Zr4S5Se3 (Pm, no. 6) by OFR2 (remark: doubtful: it includes the strain energy of another functional's geometry) => E_form -1.62 eV per atom
Ba4Y3LuO10 (Cm), -3% biaxial strain in the (010) plane, other dimensions held by hybrid DFT (HSE06) => calculated Eg^dir 4.133 eV